Calculated properties

r2SCAN meta-GGA predicts that ZnHg2Se2Te (P1) has an enthalpy of formation of -0.38 eV per atom.
HSE06 hybrid DFT predicts that CsVSe2 (C2/c) (remark: doubtful: it includes the strain energy of another functional's geometry) has an enthalpy of formation of -1.25 eV per atom.
SevenNet-0 (machine-learned potential) predicts that Ti3VPd8 (C2/m) has an enthalpy of formation of -0.57 eV per atom.
SevenNet-l3i5 (machine-learned potential) predicts that Sr3Cu3Zn8 (Immm) has an enthalpy of formation of -0.19 eV per atom.